First-principles data

Task: estimate the r2SCAN result for neutral V_O (site 2 of 8) in ordered Zr0.25Ti0.75O2 in Pm (24-atom cell).
Answer: mean outward relaxation of the nearest neighbours around the defect -0.124 Å and largest host-atom relaxation distance 0.461 Å

Q: What does PBE give for neutral V_Al in fluorite-type PtAl2 (48-atom cell)?
A: The mean outward relaxation of the nearest neighbours around the defect is -0.009 Å and the largest host-atom relaxation distance is 0.052 Å.

Task: estimate the PBEsol result for neutral Si_Mo in Cr3Si-type Mo3Si (32-atom cell).
Answer: mean outward relaxation of the nearest neighbours around the defect -0.009 Å and largest host-atom relaxation distance 0.067 Å

Q: What does PBE give for neutral V_Ge (site 1 of 2) in R8 Ge in R-3 (under +1% of biaxial strain in the (0001) plane, 32-atom cell)?
A: The mean outward relaxation of the nearest neighbours around the defect is 0.004 Å and the largest host-atom relaxation distance is 0.707 Å.

Q: What does r2SCAN give for neutral V_N in In3NPAs in P3m1 (24-atom cell)?
A: The mean outward relaxation of the nearest neighbours around the defect is 0.015 Å and the largest host-atom relaxation distance is 0.520 Å.

Q: What does r2SCAN give for neutral V_P in CaCuP in P6_3/mmc (24-atom cell)?
A: The mean outward relaxation of the nearest neighbours around the defect is 0.132 Å and the largest host-atom relaxation distance is 0.132 Å.

Task: estimate the LDA result for neutral V_Se in TlBiSeTe in R3m (28-atom cell).
Answer: mean outward relaxation of the nearest neighbours around the defect -0.143 Å and largest host-atom relaxation distance 0.190 Å

Q: What does LDA give for neutral V_Ba (8-fold site) in Ba3GeO5 in I4/mcm (36-atom cell)?
A: The mean outward relaxation of the nearest neighbours around the defect is 0.144 Å and the largest host-atom relaxation distance is 0.209 Å.

Task: estimate the PBE result for neutral In_Al in InGaAl2N4 in P-42m (32-atom cell).
Answer: mean outward relaxation of the nearest neighbours around the defect 0.218 Å and largest host-atom relaxation distance 0.218 Å

Q: What does PBEsol give for neutral V_Zn (next to 3 S and 1 Se) in Cd3Zn3S5Se in P3m1 (36-atom cell)?
A: The mean outward relaxation of the nearest neighbours around the defect is 0.007 Å and the largest host-atom relaxation distance is 0.229 Å.

Q: What does r2SCAN give for neutral Sc_Al (site 2 of 2) in Sc3InAl2N6 in C2 (36-atom cell)?
A: The mean outward relaxation of the nearest neighbours around the defect is 0.082 Å and the largest host-atom relaxation distance is 0.088 Å.

Q: What does PBEsol give for a neutral Zn vacancy in Mg3ZnO4 in Cmmm (under -1% of biaxial strain in the (001) plane ({110} on the underlying cubic axes), 32-atom cell)?
A: The mean outward relaxation of the nearest neighbours around the defect is 0.105 Å and the largest host-atom relaxation distance is 0.115 Å.

Q: What does r2SCAN give for a neutral Ti vacancy in HfZr2TiO8 in I-4 (48-atom cell)?
A: The mean outward relaxation of the nearest neighbours around the defect is 0.167 Å and the largest host-atom relaxation distance is 0.171 Å.

Q: What does PBEsol give for neutral Te_Zn in ordered Hg0.5Zn0.5Te in R3m (28-atom cell)?
A: The mean outward relaxation of the nearest neighbours around the defect is 0.271 Å and the largest host-atom relaxation distance is 0.416 Å.

Task: estimate the PBEsol result for a neutral Si vacancy (next to 3 Ge and 1 Si) in Si4Ge3Sn in P3m1 (32-atom cell).
Answer: mean outward relaxation of the nearest neighbours around the defect -0.167 Å and largest host-atom relaxation distance 0.286 Å

Q: What does PBE give for neutral V_S (site 2 of 2) in Ga2Se2S in P1 (30-atom cell)?
A: The mean outward relaxation of the nearest neighbours around the defect is -0.064 Å and the largest host-atom relaxation distance is 0.724 Å.